With PET-OMat-S (machine-learned potential), we obtain for monoclinic V₂LiNaO₆ [C2/c] ((001) biaxial strain, ε = +1%) an energy relative to the unstrained cell of 0.372 meV/atom and a mean in-plane stress, positive in tension of 0.394 GPa.